Simulation summary

crystal & symmetry & theory & remark & alloy formation enthalpy from the Pmn21 parent compounds Cu2ZnSiS4 and Cu2ZnSiSe4 [meV per atom] \\
\hline
Cu4Zn2Si2Se5S3 & P1 & optB88-vdW & doubtful: it includes the strain energy of another functional's geometry & 2.347 \\